formula & space group & system & functional & remark & result & measured \\
\hline
In7GaSe7S & Pm & neutral O interstitial, 32-atom cell & HSE06+D3(BJ) & - & theoretical largest energy gap near the Fermi level 1.399 eV; theoretical energy gap between occupied and unoccupied states 1.399 eV & - \\
Ag$_{2}$O$_{3}$ & Fdd2 & vanadium substituting for silver, 1 of 12 replaced & PBEsol+U & - & theoretical largest energy gap near the Fermi level 0.203 eV; theoretical energy gap between occupied and unoccupied states 0.000 eV & - \\
Hf4SSe7 & Pm & - & HSE06+D3(BJ) & - & theoretical largest energy gap near the Fermi level 1.143 eV; theoretical energy gap between occupied and unoccupied states 1.143 eV & - \\
AlGa$_{5}$As$_{4}$Sb$_{2}$ & Pmm2 & P$_{\mathrm{Sb}}$ (next to 2 Al and 2 Ga), 25% P substitution & PBEsol & - & theoretical largest energy gap near the Fermi level 0.335 eV; theoretical energy gap between occupied and unoccupied states 0.335 eV & - \\
Cu$_{2}$RbBr$_{3}$ & Cmcm & Se$_{\mathrm{Br}}$ (4-fold site), 1 of 12 replaced & HSE06 & - & theoretical largest energy gap near the Fermi level 1.937 eV; theoretical energy gap between occupied and unoccupied states 1.064 eV; M$_{tot}$ per cell 1 Bohr magnetons; highest spin magnetic moment among all atomic sites 0.218 Bohr magnetons & - \\
ordered Na$_{0.5}$Li$_{0.5}$SnBr$_{3}$ & R3 & Na$_{\mathrm{Sn}}^{0}$ (site 1 of 2), 30 atoms/cell & LC-ωPBE & doubtful & theoretical largest energy gap near the Fermi level 4.127 eV; M$_{tot}$ per cell 1 Bohr magnetons & - \\
ordered PbS$_{0.75}$Se$_{0.25}$ & Fmm2 & - & HISS & - & theoretical largest energy gap near the Fermi level 0.930 eV; theoretical energy gap between occupied and unoccupied states 0.930 eV & - \\
černýite (SnCdCu$_{2}$S$_{4}$) & - & Ag$_{\mathrm{Cu}}$, 1 of 8 replaced & HSE06 & doubtful & theoretical largest energy gap near the Fermi level 1.123 eV & undoped SnCdCu2S4 (I-42m): band gap 1.41 eV \\